{"compound": "orthorhombic Ca2Y3Mg2", "space_group": "Cmmm, #65", "method": "DFT (r2SCAN)", "intraband plasma frequency [eV]": 2.56, "square root of the mean-square Fermi velocity [×10⁵ m/s]": 2.75, "ρ0 × λ [×10⁻¹⁶ Ω m²]": 22.2, "minimum plasma frequency [eV]": 1.56, "maximum plasma energy ħω_p [eV]": 3.09, "ρλ product along the best axis [×10⁻¹⁶ Ω m²]": 16.1}
{"compound": "LiCdPO4", "space_group": "Pnma", "method": "DFT (r2SCAN)", "Li-site Vzz [×10²¹ V/m²]": 0.064, "Li-site field-gradient asymmetry parameter": 0.80, "magnitude of e²qQ/h at the Li site [MHz]": 0.062, "highest NQR transition frequency for Li [MHz]": 0.034, "Cd-site Vzz [×10²¹ V/m²]": 7.06, "Cd-site field-gradient asymmetry parameter": 0.39}
{"compound": "La3Ta2As2N4", "space_group": "I4/mmm", "method": "DFT (r2SCAN)", "Fermi-level DOS including spin-orbit effects [per eV per atom]": 0.14}
{"compound": "tetragonal Y2NiZnC", "space_group": "P4/mmm, #123", "method": "DFT (r2SCAN)", "intraband plasma frequency [eV]": 3.99, "square root of the mean-square Fermi velocity [×10⁵ m/s]": 3.92, "ρ0 × λ [×10⁻¹⁶ Ω m²]": 12.9, "minimum plasma frequency [eV]": 3.79, "maximum plasma energy ħω_p [eV]": 4.36, "ρλ product along the best axis [×10⁻¹⁶ Ω m²]": 10.4}
{"compound": "cubic La6Mg2CoRu", "space_group": "Fm-3m, #225", "method": "DFT (r2SCAN)", "intraband plasma frequency [eV]": 3.56, "square root of the mean-square Fermi velocity [×10⁵ m/s]": 3.75, "ρ0 × λ [×10⁻¹⁶ Ω m²]": 15.7}
{"compound": "tetragonal LaMgAg2Al", "space_group": "I-4m2, #119", "method": "DFT (r2SCAN)", "Im ε_inter at ħω = 3 eV": 7.6, "Im ε_inter at ħω = 5 eV": 5.7}
{"compound": "rhombohedral Fr2LiCr3F12", "space_group": "R-3m, #166", "method": "r2SCAN+U shifted to the HSE06 gap", "n⊥c (λ = 589 nm)": 1.55, "index of refraction for c-polarized light (589 nm)": 1.59}
{"compound": "SrPb2OsO6", "space_group": "P21/c", "method": "DFT (r2SCAN)", "volume per atom [Å³/atom]": 15}
{"compound": "orthorhombic Ba3B2N4 (barium nitridoborate)", "space_group": "P2_12_12_1, #19", "method": "r2SCAN shifted to the HSE06 gap", "direct optical absorption onset E_onset at 1 μm⁻¹ [eV]": 3.85, "calculated excess of the optical onset over the energy gap [eV]": 0.28, "direct optical absorption onset E_onset at 10 μm⁻¹ [eV]": 4.09, "589 nm absorption coefficient due to k-conserving transitions [per μm]": 0.00, "ideal PCE at 0.5 μm absorber thickness (direct transitions only) [%]": 0.2}
{"compound": "tetragonal Sc6Zr2Ti", "space_group": "P4_2/mnm, #136", "method": "DFT (r2SCAN)", "ρλ along the worst axis [×10⁻¹⁶ Ω m²]": 31.1}
{"compound": "tetragonal Cu5ZnP", "space_group": "P4/mmm, #123", "method": "DFT (r2SCAN)", "Im ε_inter at ħω = 0.5 eV": 39, "Im ε_inter at ħω = 0.75 eV": 37, "Im ε_inter at ħω = 1 eV": 25, "Im ε_inter at ħω = 1.25 eV": 20, "Im ε_inter at ħω = 1.5 eV": 18, "Im ε_inter at ħω = 2 eV": 9.7}
{"compound": "rhombohedral AuSbSe2", "space_group": "R-3m, #166", "method": "r2SCAN+rVV10", "calculated lowest direct bandgap including spin-orbit interaction [eV]": 1.38}